Calculations on Br6 K2 Ru1 in C2/m, monoclinic with r2SCAN+rVV10 shifted to the HSE06 gap yield an index of refraction along b at a wavelength of 589 nm of 2.33, a refractive index (589 nm, 50° from c) of 2.38 and an index of refraction at 589 nm along a principal axis tilted 37° from a of 2.68.
With r2SCAN+rVV10, we obtain for Cs1 I4 Y1 in C2/c, monoclinic a principal component of the electric field gradient at the cesium site of 5.29 ×10²¹ V/m², a cesium electric field gradient (EFG) asymmetry parameter of 0.90, a magnitude of e²qQ/h at the Cs site of 0.439 MHz, a highest pure quadrupole resonance frequency of cesium of 0.086 MHz, a principal component of the electric field gradient at the yttrium site of 2.51 ×10²¹ V/m² and an yttrium electric field gradient (EFG) asymmetry parameter of 0.32.
With r²SCAN, we obtain for Mo3 Si2 V3 in Pmm2, orthorhombic an imaginary dielectric function ε2 (interband only) at 3 eV of 26 and an imaginary dielectric function ε2 (interband only) at 5 eV of 9.8.
With r2SCAN+U, we obtain for Na2Fe2NpO6 in Cm an E_f of -2.24 eV/atom.
With r²SCAN, we obtain for Rh2 Ta1 Zn1 in Fm-3m, cubic an unscreened free-carrier plasma energy ħω_p of 3.87 eV, an energy of the lowest-lying plasmon of 15.91 eV, a total solar absorptance of an opaque surface of 50 %, a fraction of daylight transmitted by a 10-nm-thick film of 32 % and a mean ε2 over 800–2500 nm (interband only, no Drude term) of 28.
With r2SCAN+rVV10, we obtain for As2 O12 S3 in P21/c, monoclinic an effective electron mass in the b direction of 1.3 m_e, an effective mass of electrons at an angle of 23° to the crystallographic a axis of 2.8 m_e and a me* at 3° from [10−1] of 6.5 m_e.
Calculations on Al1 Pt3 Sr2 Zn4 in P-4m2, tetragonal with r²SCAN yield an E_f of -0.66 eV/atom.
Calculations on CH4Co2O7P2 in C2/c, monoclinic with r2SCAN+rVV10 yield a net spin moment of 0.00 μB/atom.
Calculations on Zr3Zn3N in Fd-3m with r²SCAN yield an optical dielectric constant (real part, 633 nm) of -0.14 and an imaginary part of the dielectric function at 633 nm of 18.
With r2SCAN+rVV10, we obtain for Cs2MnHfSe4 in Fddd a net spin moment of 0.00 μB/atom.
Calculations on Ag1 Cl4 Sr1 in Pmmn, orthorhombic with r2SCAN+rVV10 yield an Ag 4d PDOS at EF (states/eV/Ag atom) of 0.23, a Sr 4d PDOS at EF (states/eV/Sr atom) of 0.007 and a Cl 3p PDOS at EF (states/eV/Cl atom) of 0.12.
With r²SCAN, we obtain for Hf3 Mn1 Ru2 in P4/mmm, tetragonal a 5d-projected electron count per Hf site in the occupied bands of 3.0, a band center ε_5d − EF of occupied Hf states of -2.68 eV, a 3d-projected electron count per Mn site in the occupied bands of 5.8, a band center ε_3d − EF of occupied Mn states of -2.14 eV, a 4d-projected electron count per Ru site in the occupied bands of 7.4 and a band center ε_4d − EF of occupied Ru states of -2.82 eV.
With r²SCAN, we obtain for Cu2 Ni9 Y1 in P4/mbm, tetragonal a free-carrier plasma frequency of 3.55 eV, a square root of the mean-square Fermi velocity of 3.21 ×10⁵ m/s, a ρ·λ of 15.7 ×10⁻¹⁶ Ω m², a smallest intraband plasma frequency of 2.89 eV, a Drude plasma energy (maximum over directions) of 4.60 eV and a ρ0λ along the best axis of 9.00 ×10⁻¹⁶ Ω m².
With r2SCAN+rVV10, we obtain for AuAlS2 in C2/c a magnitude of e²qQ/h at the S site of 9.46 MHz and a highest pure quadrupole resonance frequency of sulfur of 5.41 MHz.
With r2SCAN+U, we obtain for Cu2 Fe1 O6 Sb1 in P1, triclinic a formation energy relative to the convex hull of 88 meV/atom, a ρ_calc of 6.27 g/cc and a formation energy with SOC of -1.262 eV/atom.
With r2SCAN+rVV10, we obtain for Ba2 Ga1 La1 Se5 in Cmc21, orthorhombic a principal component of the electric field gradient at the lanthanum site of 1.68 ×10²¹ V/m², a lanthanum electric field gradient (EFG) asymmetry parameter of 0.49, a magnitude of e²qQ/h at the La site of 8.37 MHz, a highest pure quadrupole resonance frequency of lanthanum of 1.75 MHz, a principal component of the electric field gradient at the gallium site of -5.30 ×10²¹ V/m² and a gallium electric field gradient (EFG) asymmetry parameter of 0.10.
Calculations on Ir2 Pt1 V3 in Imma, orthorhombic with r²SCAN yield a closest V–Ir contact distance of 2.64 Å and a closest V–Pt contact distance of 2.69 Å.
Calculations on Co1 Mg1 O2 in P21/m, monoclinic with r2SCAN+U yield a net spin moment of 0.00 μB/atom.
With r2SCAN+U, we obtain for Mn1 O8 Ta2 Zn2 in C2/c, monoclinic a hydrostatic pressure coefficient of the energy gap of -37.0 meV/GPa, a calculated dE_g/d ln V of 5.30 eV, a calculated aV (lowest direct gap) of 5.59 eV, a logarithmic volume derivative of the magnetic moment of 0.10 and a bulk modulus −V(∂P/∂V) of 143 GPa.
Calculations on ZnIn2Ga2 in R-3m with r²SCAN yield a 3d-projected electron count per Zn site in the occupied bands of 10, a band center ε_3d − EF of occupied Zn states of -7.66 eV, a 5s-projected electron count per In site in the occupied bands of 1.3, a band center ε_5s − EF of occupied In states of -4.50 eV, a 5p-projected electron count per In site in the occupied bands of 1.7 and a band center ε_5p − EF of occupied In states of -4.09 eV.
Experimentally, MoTe2 (2H, P63/mmc) has a band gap of 1.0 eV (bulk, indirect). Calculations on MoTe2 in C2/m with HSE yield a calculated bandgap of 0.00 eV.
With r²SCAN, we obtain for Ba2 La1 O6 Pd1 in Fm-3m, cubic an optical dielectric constant (real part, 633 nm) of 5.3 and an imaginary part of the dielectric function at 633 nm of 0.27.
Calculations on As4 Ba3 Bi1 in Immm, orthorhombic with r2SCAN+rVV10 yield a D(EF) with spin-orbit interaction of 0.42 per eV per atom.
Calculations on Ge2 Mn1 Y2 in C2/m, monoclinic with r²SCAN yield a maximum spin moment within an atomic sphere of 3.64 μB.